Simulation summary

PBE+D3 predicts that the CdO (110) surface (space group No. 216) (7.3 Å film) has an ionization energy of 5.6 eV.
DFT (PBEsol) predicts that an In-on-Sn substitution (In_{Sn}) in SnSiO₄ (space group No. 65) (1 in 4) has a substitution energy of 2.0 eV.
DFT (PBE) gives a neutral vacant O site (Va_{O}) (site 1 of 2) in MgZnO₂ (space group No. 26) (32-atom cell, from the pure elements) a formation energy of 4.7 eV.
WC gives KTlCl₂ (space group No. 123) (remark: doubtful: it includes the strain energy of another functional's geometry) an energy of mixing from KCl and TlCl in the Fm-3m structure of -7.685 meV/atom.
RPBE predicts that the (100) surface of monoclinic GaAlO3 (space group C2/m) (17.3 Å film) has an electron affinity of 3.2 eV.
SevenNet-l3i5 (machine-learned potential) gives a Cl-on-O substitution (Cl_{O}) (site 1 of 2) in SrCa₂Cu₃O₆ (space group No. 10) (1 in 12) a substitution energy of 1.6 eV.
SevenNet-0+D3(BJ) (machine-learned potential) gives In₂GaAlO₆ (space group No. 148) a volume of 11 Å³/atom.
EAM (force field) gives W5Mo2 (space group C2/m) (remark: without LO-TO splitting) a highest zone-center phonon frequency of 260 cm-1.